DFT results

At the r2SCAN + SOC level, holes in ordered Sn$_{0.75}$Ge$_{0.25}$Te in R3m (remark: The undoped crystal's own electrons and holes change the coefficient by 10 μV/K or more up to 10¹⁸ per cm³ at 300 K, up to 10¹⁹ at 600 K and up to 10¹⁹ at 900 K, and the second set's often at heavier doping and lower temperature too. Those values hang on the gap, and on giving electrons and holes the same relaxation time. r2SCAN usually makes a gap too narrow. HSE06 gives these bands a gap of 0.17 eV) shows a Seebeck coefficient at 300 K (doping 1e+18 per cm³) of 222 μV/K, a Seebeck coefficient at 300 K (doping 1e+19 per cm³) of 107 μV/K, a Seebeck coefficient at 300 K (doping 1e+20 per cm³) of 101 μV/K and a Seebeck coefficient at 300 K (doping 1e+21 per cm³) of 31 μV/K.